1. triclinic In3Al3PAs5 (P1): B3LYP (remark: doubtful: it includes the strain energy of another functional's geometry) energy of mixing from In6PAs5 and Al6PAs5 in the R3 structure 14.75 meV/atom